Computed values

Crystal & Symmetry & System & Theory & Remark & Result \\
\hline
InAlPSb & P4̄m2 & - & SevenNet-l3i5 (machine-learned potential) & - & atomic volume 28.2 Å³/atom \\
GaAlN2 & P3m1 & +3% biaxial strain in the (0001) plane & GGA-PBEsol & - & atomic volume 11.4 Å³/atom \\
MgCdZn2O4 & Amm2 & - & WC & doubtful: it includes the strain energy of another functional's geometry & ΔHf -1.74 eV atom⁻¹ \\
WMoSe2Te2 & P3m1 & +2.25% biaxial strain in the (0001) plane & LDA & - & computed Eg (direct) 0.972 eV \\